Au4N3BrCl2 in C2, no. 5 was studied in DFT-PBE (remark: doubtful: the cell and its end members may not have kept one structure), where its Au4N3Cl3–Au4N3Br3 mixing energy (C2 endmembers as reference) equals -6.922 meV atom⁻¹.